DFT results

SmCr4Al8 in I4/mmm | r2SCAN | largest sphere-integrated spin magnetic moment (4f moments omitted): 2.94 Bohr magnetons | total energy of the lowest non-AM ordering minus that of the lowest AM ordering: -201 meV per magnetic atom